{"compound": "InBiTeSe", "space_group": "R-3m", "system": "2 + 2 superlattice", "method": "GGA-PBEsol", "elastic stiffness constant C44 [GPa]": 40.04, "Voigt-Reuss-Hill Poisson ratio ν_VRH": 0.266, "longitudinal acoustic velocity (polycrystalline average) [km/s]": 3.096, "polycrystalline transverse sound velocity [km/s]": 1.749, "Debye temperature from elastic wave velocities [K]": 187.3}
{"compound": "SrNiCuSi", "space_group": "P63mc", "method": "r²SCAN", "atomic volume [Å³ per atom]": 18.9}
{"compound": "Pb4Cd2Se3S3", "space_group": "Pmmn", "system": "2 + 2 superlattice", "method": "HSE", "formation enthalpy [eV/atom]": -0.58}
{"compound": "W4RuRhAg2", "space_group": "P4/mmm", "system": "1 + 1 superlattice", "method": "HSE", "remark": "doubtful: it includes the strain energy of another functional's geometry", "formation enthalpy [eV/atom]": 0.49}
{"compound": "BaLa2Co", "space_group": "R3m", "method": "r²SCAN+rVV10", "formation enthalpy [eV/atom]": 0.07}
{"compound": "ZrTiCl4Br4", "space_group": "P2", "system": "1 + 1 superlattice", "method": "SCAN0", "calculated Eg [eV]": 4.14}
{"compound": "Li2GeTe3", "space_group": "Imm2", "method": "optB88-vdW", "calculated Eg [eV]": 0.00}
{"compound": "CoNiCuAl3", "space_group": "Pmma", "system": "2 + 2 superlattice", "method": "GGA-PBEsol", "atomic volume [Å³ per atom]": 11.9}
{"compound": "Mg2Zn2Cd2S4TeSe", "space_group": "Cm", "system": "1 + 1 superlattice", "method": "r²SCAN", "mean bond length at the Cd site for 4-fold coordination [Å]": 2.590, "mean bond length at the Zn site for 4-fold coordination [Å]": 2.442}
{"compound": "MgHf2C", "space_group": "R-3m", "method": "r²SCAN", "atomic volume [Å³ per atom]": 18.0}
{"compound": "Fe2PtPdSi2", "space_group": "P4mm", "method": "PBEsol+DMFT", "largest local d moment surviving at long times in the paramagnet [μB]": 1.364, "maximum instantaneous local moment of a d shell [μB]": 2.061, "mass enhancement factor": 2.983}
{"compound": "EuAgAs", "space_group": "P63/mmc", "method": "HSE", "remark": "doubtful: it includes the strain energy of another functional's geometry", "formation enthalpy [eV/atom]": -0.89}